{"formula": "Ti2AlN", "sg": "P63/mmc", "xc": "PET-OMat-S (machine-learned potential)", "formation energy [eV per atom]": -1.20}